PBEsol gives adsorbed S* on the (111) facet of copper (Fm-3m) (fcc-site S* at the step with bonds to 2 Cu(edge) and 1 Cu(terrace), 1 S* per 7.6 Å of close-packed B step (triangular microfacet), unreconstructed vicinal (332), 11.7 Å terraces) (remark: not checked against measurements; on a coarse k-mesh; may be a saddle) an energy relative to the most stable step site of 0.17 eV.
PBEsol predicts that adsorbed O* on the (111) facet of nickel (Fm-3m) (stepped (557) surface, no reconstruction, close-packed A steps separated by 12.0 Å terraces, O adsorbed every 7.3 Å along the step in a threefold fcc site formed by 1 terrace and 2 step-bottom Ni atoms) (remark: not checked against measurements; on a coarse k-mesh; may be a saddle) has an energy relative to the most stable step site of 0.53 eV.
PBEsol gives adsorbed F* on the (0001) facet of ruthenium (P6_3/mmc) ((01-19) vicinal, no reconstruction, terraces averaging 10.5 Å in width separated by alternating A- and B-type steps, coverage of one F per 8.1 Å of step, F adsorbed in an fcc hollow at the close-packed A-step with a square microfacet, binding to 2 Ru in the terrace and 1 Ru at the bottom of the step) (remark: not checked against measurements; on a coarse k-mesh; may be a saddle) an energy relative to the most stable step site of 0.72 eV.